First-principles data

We ran PBEsol+SOC on NpAsTe (space group P4/nmm) and found that its density of states within about 0.4 eV of the Fermi level is 1.864 states/eV per atom, its largest spin moment on one atom is 3.171 μB and its largest orbital moment on one atom, in size is 3.374 μB.

We ran HISS on D022 niobium trialuminide (space group I4/mmm) and found that its density of states within about 0.4 eV of the Fermi level is 0.111 states/eV per atom.

We ran HISS on a (100)-oriented Ti6C2N surface (space group P42/mnm) (film thickness 9.9 Å) and found that its computed band gap is 0.00 eV.

We ran r2SCAN meta-GGA on a (11-20)-oriented Pb3CdS2Se2 surface (space group R-3m) (film thickness 4.2 Å) and found that its computed smallest direct gap is 2.369 eV.

We ran GLLB-SC on Mo4Se2STe5 (space group Cm) and found that its electron effective mass is 0.85 electron masses.

When Cs3Rb2AuBiSb (space group R3m) is calculated with BEEF-vdW, the formation energy is -0.46 eV per atom.

We ran r2SCAN+D4 on Al2In13Ga9Se24 (space group P3) (far pair) and found that its interaction energy of the pair (negative for attraction) is -0.089 eV.

We ran HSE06 hybrid DFT on a (100)-oriented LaRuPdSi2 surface (space group I-4m2) (film thickness 8.2 Å) (remark: doubtful) and found that its density of states within about 0.2 eV of the Fermi level is 0.344 states/eV per atom.

We ran HSE06 hybrid DFT on boron substituting for gallium in β-gallium nitride (1 out of 16) and found that its computed widest gap near the Fermi level is 3.189 eV and its computed gap between filled and empty levels is 3.189 eV. Experimentally, undoped GaN (β, F-43m) has a band gap of 3.23 eV (300 K, direct).

When GaAl4PSb4 (space group Imm2) is calculated with DFT (PBEsol), the formation energy is -0.16 eV per atom.

We ran HSE06 hybrid DFT on tellurium substituting for antimony in CaCuSb (space group P63/mmc) (1 out of 8) (remark: doubtful: it includes the strain energy of another functional's geometry) and found that its substitution energy is 0.24 eV.

We ran DFT (PBEsol) on a (11-20)-oriented La2YSc surface (space group R3m) (film thickness 7.0 Å) and found that its surface energy is 1.00 J/m².

When Ag2CuAsS4 (space group I-4) is calculated with r2SCAN meta-GGA, the lattice constant a is 5.699 Å and the lattice constant c is 10.33 Å.

We ran HSE06 hybrid DFT on a thin film exposing the (010) face of Nb3WMo2 (~8 Å thick ({100} of the parent tetragonal lattice)) and found that its density of states within about 0.2 eV of the Fermi level is 0.777 states/eV per atom.

We ran DFT (PBEsol) on Ga2AlPAs2 (space group Imm2) (remark: doubtful) and found that its mean electronic relative permittivity is 11.29 and its long-wavelength refractive index (mean over directions) is 3.360.

When Sr2Zn7Al (space group P-4m2) is calculated with HSE06 hybrid DFT, the density of states within about 0.4 eV of the Fermi level is 0.394 states/eV per atom.